Crystal; Case; Method; Remark; Result
freestanding (001)-oriented Hf0.5Zr0.5O2 thin film 6 cation layers thick, cut from the ferroelectric orthorhombic Pca2_1 phase; [001] polar axis, layer-by-layer Hf/Zr ordering, in-plane lattice vectors relaxed, as-cut reference areas, adsorbate-free, faces assigned by as-cut polarity; r2SCAN+rVV10; "not checked against measurements; the film left that phase as it relaxed, and what it became depends on the search"; "cation layer 1 effective coordination number (layers numbered from the +P face) 5.1; cation layer 2 effective coordination number (layers numbered from the +P face) 6.2; cation layer 3 effective coordination number (layers numbered from the +P face) 6.5; cation layer 4 effective coordination number (layers numbered from the +P face) 6.5; cation layer 5 effective coordination number (layers numbered from the +P face) 6.2; cation layer 6 effective coordination number (layers numbered from the +P face) 5.1"
freestanding HfO2 membrane with (011) faces and 4 cation layers, derived from the monoclinic P21/c polymorph; bare surfaces; r2SCAN+rVV10; not checked against measurements; "ECoN in cation layer 1 from the surface (mean of both sides) 5.3; ECoN in cation layer 2 from the surface (mean of both sides) 6.4"
antipolar Pbca ZrO2 (011) slab in vacuum (5 cation layers); indices based on a 10.1 × 5.3 × 5.1 Å unit cell, bare surfaces; r2SCAN+rVV10; not checked against measurements; "ECoN in cation layer 1 from the surface (mean of both sides) 4.9; ECoN in cation layer 2 from the surface (mean of both sides) 6.2; ECoN in cation layer 3 from the surface (mean of both sides) 6.8"
free-standing (101)-oriented anatase TiO2 film (I41/amd, 4 cation layers thick); 2×1 cell of area 39 Å², 2 O added to each side in a peroxo configuration; r2SCAN+rVV10; not checked against measurements; "ECoN in cation layer 1 from the surface (mean of both sides) 6.2; ECoN in cation layer 2 from the surface (mean of both sides) 5.9"